{"formula": "Co₄PdNi₃", "sg": "C2/m, No. 12", "xc": "r2SCAN", "minimum interatomic distance [angstrom]": 2.397}
{"formula": "Au₆Cu₅In", "sg": "P2/m, No. 10", "xc": "r2SCAN", "minimum interatomic distance [angstrom]": 2.644}
{"formula": "Bi₃AsS₃", "sg": "P2₁/m, No. 11", "xc": "HSE06", "minimum interatomic distance [angstrom]": 2.542}
{"formula": "Sr2HfBiO6", "sg": "P21/c", "xc": "r2SCAN", "minimum interatomic distance [angstrom]": 2.080}
{"formula": "Tl₃SeF", "sg": "P2₁/m, No. 11", "xc": "r2SCAN", "minimum interatomic distance [angstrom]": 2.403}
{"formula": "CdSnGe₂O₆", "sg": "C2/c, No. 15", "xc": "PBEsol", "minimum interatomic distance [angstrom]": 1.724}
{"formula": "ordered In₀.₆Ga₀.₄P", "sg": "C2, No. 5", "xc": "r2SCAN", "minimum interatomic distance [angstrom]": 2.364}
{"formula": "La₄RuZn₂", "sg": "C2/m, No. 12", "xc": "r2SCAN", "minimum interatomic distance [angstrom]": 2.473}